post-perovskite magnesium metasilicate, substitutional selenium impurity at the silicon site, doped with 16.7% selenium by DD-r2SCANH => theoretical maximum gap around the Fermi energy 5.388 eV, theoretical highest occupied to lowest unoccupied eigenvalue gap 5.388 eV [measured: undoped MgSiO3 (enstatite, Pbca): band gap 8.8 eV (300 K, normal-incidence specular reflectance)]
orthorhombic GaInS₂Se (Cmc2₁, no. 36), nanosheet, 3-layer by HSEsol (remark: doubtful: the cell may not be fully relaxed) => theoretical lowest direct bandgap 2.634 eV